{"formula": "W2MoSe2Te4", "sg": "P3m1, no. 156", "case": "neutral V_W (next to 6 Se), 36-atom cell, from the pure elements", "xc": "r²SCAN+rVV10", "formation enthalpy [eV]": 4.41}
{"formula": "Pt2Pd3", "sg": "I4/mmm, no. 139", "case": "neutral V_Pd (next to 4 Pd and 8 Pt), 25-atom cell, Pd-rich", "xc": "MACE-MPA-0 (machine-learned potential)", "formation enthalpy [eV]": 1.17}